Simulation summary

We ran r²SCAN on an In atom (bonded to 5 O; 2.65 Å from the defect) at interstitial H (charge -1; as a hydroxyl; nearest metals Ga at 2.3 Å, In at 2.5 Å, Ga at 2.5 Å, In at 2.6 Å and In at 2.9 Å) in amorphous indium gallium zinc oxide with an atomic ratio of In:Ga:Zn = 3:2:1 (remark: not checked against measurements; a learned potential made the glass; metals trap two of the electrons, and in HSE06 such forms are almost never as stable as charge +1; includes a lasting rearrangement of the glass; without the cell's charged background, about 0.2 eV higher per unit of positive charge; with the core hole its sign may differ) and found that its initial-state In 1s binding energy relative to the average for indium in the defect-free film is -0.14 eV and its In 1s binding energy shift without final-state effects, relative to the same atom in the absence of the defect is -0.11 eV.
When an In atom (bonded to 5 O; to 6 O without the defect; 2.63 Å from the defect) at an O vacancy holding two H (charge +2; as one H on metal and a hydroxyl; the missing O was bonded to 4 In; nearest metals In at 2.1 Å, In at 2.5 Å, In at 2.6 Å, In at 3.1 Å and In at 3.7 Å) in amorphous indium gallium zinc oxide with an atomic ratio of In:Ga:Zn = 3:1:1 is calculated with r²SCAN (remark: not checked against measurements; a learned potential made the glass; without the cell's charged background, about 0.2 eV higher per unit of positive charge; with the core hole its sign may differ), the initial-state In 1s binding energy relative to the average for indium in the defect-free film is 0.39 eV and the In 1s binding energy shift without final-state effects, relative to the same atom in the absence of the defect is 0.45 eV.
We ran r²SCAN on an In atom (bonded to 5 O; 3.75 Å from the defect) at interstitial H (charge +1; as a hydroxyl; nearest metals In at 2.6 Å, In at 2.7 Å, In at 2.8 Å, In at 2.9 Å and In at 3.1 Å) in amorphous oxide of In and Zn in the atomic ratio 5:1 (remark: not checked against measurements; a learned potential made the glass; without the cell's charged background, about 0.2 eV higher per unit of positive charge; with the core hole its sign may differ) and found that its initial-state In 1s binding energy relative to the average for indium in the defect-free film is -0.07 eV and its In 1s binding energy shift without final-state effects, relative to the same atom in the absence of the defect is -0.01 eV.
When an In atom (neighbours O at 2.04, 2.07, 2.11 and 2.21 Å; H at 1.85 Å; nearest metal Ga at 3.16 Å; 1.85 Å from the defect) at an O vacancy holding two H (charge 0; as two H on metals; the missing O was bonded to 1 In and 2 Ga; nearest metals Ga at 2.0 Å, In at 2.1 Å, Ga at 2.5 Å, In at 3.0 Å and Ga at 3.4 Å) in amorphous indium gallium zinc oxide with an atomic ratio of In:Ga:Zn = 2:3:1 is calculated with r²SCAN (remark: not checked against measurements; a learned potential made the glass; with the core hole its sign may differ), the initial-state In 1s binding energy relative to the average for indium in the defect-free film is -0.09 eV and the In 1s binding energy shift without final-state effects, relative to the same atom in the absence of the defect is -0.31 eV.
We ran r²SCAN on an In atom (bonded to 6 O; 2.61 Å from the defect) at interstitial H (charge -1; as a hydroxyl; nearest metals In at 2.6 Å, In at 2.7 Å, In at 2.7 Å, In at 2.8 Å and In at 2.9 Å) in In2O3 in the amorphous state (remark: not checked against measurements; a learned potential made the glass; it may ionize in a larger cell; metals trap two of the electrons, and in HSE06 such forms are almost never as stable as charge +1; includes a lasting rearrangement of the glass; without the cell's charged background, about 0.2 eV higher per unit of positive charge; with the core hole its sign may differ) and found that its initial-state In 1s binding energy relative to the average for indium in the defect-free film is -0.47 eV and its In 1s binding energy shift without final-state effects, relative to the same atom in the absence of the defect is -0.44 eV.
When an In atom (bonded to 6 O; 4.00 Å from the defect) at interstitial H (charge +1; as a hydroxyl; nearest metals In at 2.6 Å, In at 2.6 Å, In at 2.8 Å, Ga at 2.8 Å and Ga at 3.0 Å) in amorphous oxide of In and Ga in the atomic ratio 2:1 is calculated with r²SCAN (remark: not checked against measurements; a learned potential made the glass; without the cell's charged background, about 0.2 eV higher per unit of positive charge; with the core hole its sign may differ), the initial-state In 1s binding energy relative to the average for indium in the defect-free film is 0.15 eV and the In 1s binding energy shift without final-state effects, relative to the same atom in the absence of the defect is -0.02 eV.
We ran r²SCAN on an In atom (with a share of the trapped electrons; neighbours O at 2.16, 2.18, 2.23 and 2.28 Å; nearest metal Ga at 2.86 Å; 2.08 Å from the defect) at an O vacancy holding one H (charge -1; as H on metal; the missing O was bonded to 2 In, 1 Ga and 1 Zn; nearest metals Ga at 1.8 Å, In at 2.1 Å, In at 2.2 Å, Zn at 2.2 Å and In at 3.5 Å) in amorphous indium gallium zinc oxide with an atomic ratio of In:Ga:Zn = 5:1:3 (remark: not checked against measurements; a learned potential made the glass; it may ionize in a larger cell; metals trap two of the electrons, and in HSE06 such forms are almost never as stable as charge +1; without the cell's charged background, about 0.2 eV higher per unit of positive charge; with the core hole its sign may differ) and found that its initial-state In 1s binding energy relative to the average for indium in the defect-free film is 0.11 eV and its In 1s binding energy shift without final-state effects, relative to the same atom in the absence of the defect is -0.09 eV.
We ran r²SCAN on an In atom (bonded to 5 O; 3.01 Å from the defect) at an O vacancy with one H 2.3 Å away (charge -1; as H on metal; the missing O was bonded to 3 In and 1 Ga; the metals nearest to the vacant site are In at 1.9 Å, In at 1.9 Å, Ga at 2.1 Å, In at 2.6 Å and Ga at 3.6 Å) in amorphous InGaZnO4 (remark: not checked against measurements; a learned potential made the glass; it may ionize in a larger cell; metals trap two of the electrons, and in HSE06 such forms are almost never as stable as charge +1; without the cell's charged background, about 0.2 eV higher per unit of positive charge; with the core hole its sign may differ) and found that its initial-state In 1s binding energy relative to the average for indium in the defect-free film is 0.12 eV and its In 1s binding energy shift without final-state effects, relative to the same atom in the absence of the defect is 0.45 eV.
When an In atom (neighbours O at 2.06, 2.08, 2.10, 2.16 and 2.32 Å; nearest metal In at 3.22 Å) in amorphous oxide of In and Ga in the atomic ratio 3:1 (melt-quench model no. 6, without defects) is calculated with r²SCAN (remark: not checked against measurements; a learned potential made the glass), the initial-state In 1s binding energy relative to the average for indium in the defect-free film is -0.26 eV.
When an In atom (neighbours O at 2.06, 2.09, 2.09, 2.09 and 2.28 Å; nearest metal In at 3.25 Å; 2.26 Å from the defect) at an O vacancy (charge +2; the missing O was bonded to 3 In and 1 Zn; nearest metals In at 2.3 Å, In at 2.3 Å, In at 2.6 Å, Zn at 2.7 Å and In at 3.3 Å) in amorphous oxide of In and Zn in the atomic ratio 2:1 is calculated with r²SCAN (remark: not checked against measurements; a learned potential made the glass; includes a lasting rearrangement of the glass; without the cell's charged background, about 0.2 eV higher per unit of positive charge; with the core hole its sign may differ), the initial-state In 1s binding energy relative to the average for indium in the defect-free film is 0.07 eV and the In 1s binding energy shift without final-state effects, relative to the same atom in the absence of the defect is 0.63 eV.
When an In atom (bonded to 6 O; 2.79 Å from the defect) at interstitial H (charge -1; as a hydroxyl; nearest metals Zn at 2.5 Å, In at 2.8 Å, Zn at 2.9 Å, Zn at 3.1 Å and In at 3.1 Å) in amorphous oxide of In and Zn in the atomic ratio 1:2 is calculated with r²SCAN (remark: not checked against measurements; a learned potential made the glass; it may ionize in a larger cell; metals trap two of the electrons, and in HSE06 such forms are almost never as stable as charge +1; without the cell's charged background, about 0.2 eV higher per unit of positive charge; with the core hole its sign may differ), the initial-state In 1s binding energy relative to the average for indium in the defect-free film is -0.04 eV and the In 1s binding energy shift without final-state effects, relative to the same atom in the absence of the defect is 0.15 eV.